DFT results

When the (Zn(Al) + Va(N)) complex in 2H-AlN (N↑ − N↓ equivalent to 1 μB at q = -1 and 0 μB at q = -2) is calculated with HISS (remark: this method missed its lab check), the double acceptor level (-/2-) above Ev is 6.08 eV and the double acceptor level (-/2-) below Ec is 0.54 eV.
When a surface O atom (bonded to 3 Hf, and to Al of the adsorbate; 1.6 Å below the adsorbate-free surface's top heavy atom) beside the adsorbed product of the step O-H* + O-AlMe(OiPr)* → (O)2Al(OiPr)* + CH4 (earlier: AlMe2(OiPr) monomer binds at O-H and loses Me as CH4) on surface-hydroxylated m-HfO2(-111) (2.3 OH_t and 2.3 OH_br per nm²) (adsorbate coverage of 0.76 per nm²) is calculated with PBEsol ΔSCF on r2SCAN+rVV10 geometries (remark: its lab check passed, but had no case like this; the product may have lower forms), the O 1s binding energy (referenced to the vacuum level of the adsorbate-free surface, calibrated to one measured line) is 535.49 eV and the EB(O 1s) − EB(substrate O 1s) is 0.14 eV.
When aqueous H3PO4 attack on the In-O bond joining In(OH)2(H2O) and OZn(OH)(H2O)2 in a cluster model of an In/Ga/Zn/Sn oxide like IGZO or ITO (explicit solvation by 3 further H2O, 1 mol dm⁻³ etchant, mechanism in which the metal first coordinates the new ligand) is calculated with PBE0-D3(BJ)/SMD//B3LYP-D4 (remark: this method missed its lab check; the metal has fewer neighbors than in many solids, so may react far more easily than its film; the metal may hold too few waters; ωB97M-V's barriers on metals are below measured ones; forms with a further bridge, which can be much lower, were left out), the overall free-energy barrier ΔG‡ (25 °C, largest climb from the reactants or any earlier minimum, even an off-pathway one) is 28.7 kJ mol⁻¹ and the decadic logarithm of the Eyring–Polanyi rate per bond in s⁻¹ at 25 °C with etchant at 1 mol dm⁻³ is 7.8.
When a van der Waals bilayer of WSSe in AbA BcB registry with the Se sides of its two Se-W-S layers facing each other (biaxial strain of -2%, stacking sequence read from the bottom up, capital letters denote anions) is calculated with r2SCAN+rVV10 (remark: not checked against measurements), the theoretical electronic band gap is 1.7 eV.